sodium copper zinc fluoride NaCuZnF₆ in R-3 | r2SCAN | net moment: 0.00 μB/atom
lutetium oxybromide in R-3m | PBE | net moment: 0.00 μB/atom
lithium orthotantalate in P4/mmm | r2SCAN | net moment: 0.00 μB/atom
RhC₄N₃ in Fmmm | r2SCAN+rVV10 | net moment: 0.00 μB/atom
AcAu₂ intermetallic in P6/mmm | PBE | net moment: 0.00 μB/atom
lithium manganese arsenide LiMn₂As₂ in Immm | r2SCAN | net moment: 0.00 μB/atom
Ca3GaP3 in Pnma | r2SCAN+rVV10 | net moment: 0.00 μB/atom
sodium vanadium chloride Na₃VCl₆ in P6₃/mcm | r2SCAN+rVV10 (remark: the magnetic order is undecided) | net moment: 0.00 μB/atom
rhenium osmium boride ReOs₃B₂ in P3m1 | r2SCAN | net moment: 0.00 μB/atom
potassium zinc antimonide KZn₄Sb₃ in P-6m2 | PBE | net moment: 0.00 μB/atom
LaMnAsH in P4/nmm | r2SCAN (remark: the magnetic order is undecided) | net moment: 1.00 μB/atom
calcium magnesium antimonide Ca₃Mg₃Sb₄ in P3m1 | r2SCAN | net moment: 0.00 μB/atom
Ba₂ErInSe₃S₂ in Cmc2₁ | PBE (remark: 4f moments left out) | net moment: 0.00 μB/atom
TiBAsO₆ in Fdd2 | HSE06 | net moment: 0.00 μB/atom
TlLuSe2 in R-3m | HSEsol | net moment: 0.00 μB/atom
Na2CdS2 in Pnma | r2SCAN+rVV10 | net moment: 0.00 μB/atom
cadmium hydroxybromide in P6₃mc | r2SCAN+D4 | net moment: 0.00 μB/atom
bismuth orthovanadate in P3₂21 | PBE | net moment: 0.00 μB/atom
NaAg2TaS4 in P-42m | r2SCAN | net moment: 0.00 μB/atom
ordered IrSeBr₀.₅Cl₀.₅ in P3m1 | r2SCAN+rVV10 | net moment: 0.00 μB/atom
VO(OH) in Pmn21 | r2SCAN+rVV10 | net moment: 0.50 μB/atom
cesium tantalum selenide CsTaSe₃ in Pnma | r2SCAN+rVV10 | net moment: 0.00 μB/atom
thorium osmium silicide ThOs₂Si₂ in I4/mmm | r2SCAN | net moment: 0.00 μB/atom
AlSCl in P3m1 | rev-vdW-DF2 | net moment: 0.00 μB/atom
α-NaFeO2-type SrHfN₂ | r2SCAN+rVV10 | net moment: 0.00 μB/atom
holmium ruthenium germanide HoRuGe in Pnma | PBE (remark: 4f moments left out) | net moment: 0.00 μB/atom
thallium lead bismuth fluoride TlPbBiF₆ in P-6 | r2SCAN | net moment: 0.00 μB/atom
lithium manganese iron fluoride Li₃MnFe₂F₁₂ in Imm2 | r2SCAN+U | net moment: 0.00 μB/atom
Li₆BeON₂ in R-3m | HSE06 | net moment: 0.00 μB/atom
MoOsSi in Pnma | r2SCAN | net moment: 0.00 μB/atom
TlCa2LuO5 in C2/m | r2SCAN | net moment: 0.00 μB/atom
FeSeCl₇ in P1 | r2SCAN+rVV10 | net moment: 0.00 μB/atom